Calculated properties

crystal	system	theory	result
wurtzite ZnO alloyed with Mn at 4.17% of the cation sites	0 GPa, Zn$_{46}$Mn$_2$O$_{48}$ quasirandom supercell, single configuration	r²SCAN+rVV10	mean Bader charge on Zn atoms 1.29 e; mean Bader charge on Mn atoms 1.43 e; mean Bader charge on O atoms -1.29 e
sphalerite-type ZnO with Li and Y occupying 8.33% and 8.33% of the cation sublattice, respectively	0 GPa, Zn$_{40}$Li$_4$Y$_4$O$_{48}$ quasirandom supercell, single configuration	r²SCAN+rVV10	mean Bader charge on Zn atoms 1.27 e; mean Bader charge on Y atoms 2.13 e; mean Bader charge on Li atoms 0.89 e; mean Bader charge on O atoms -1.31 e
h-BN-like ZnO with 12.5% Al and 6.25% compensating vacancies on the cation sublattice, constrained to be planar	0 GPa, Zn$_{39}$Al$_6$O$_{48}$ quasirandom supercell, single configuration	r²SCAN+rVV10	mean Bader charge on Zn atoms 1.31 e; mean Bader charge on Al atoms 2.58 e; mean Bader charge on O atoms -1.39 e
rock-salt ZnS doped with 8.33 at.% Mg (cation basis)	0 GPa, Zn$_{44}$Mg$_4$S$_{48}$ quasirandom supercell, single configuration	r²SCAN+rVV10	mean Bader charge on Zn atoms 1.04 e; mean Bader charge on Mg atoms 1.70 e; mean Bader charge on S atoms -1.10 e